Crystal  Space group  System  Functional  Density of states within about 0.4 eV of the Fermi level [states/eV per atom]
AlNb2Sb3  No. 115  point defect Al_Sb^{0} (8-fold site), 24-atom cell  OFR2  0.357